orthorhombic PNCl2 in Cmc21 was studied in HSE, where its calculated minimum direct band gap equals 6.05 eV.
monoclinic LiAsP2O7 in P21 was studied in r²SCAN, where its calculated minimum direct band gap equals 5.41 eV.
cubic LiZnP in F-43m was studied in r²SCAN, where its calculated minimum direct band gap equals 2.16 eV.
orthorhombic LaAgSeCl2 in Cmcm was studied in HSE, where its calculated minimum direct band gap equals 3.41 eV.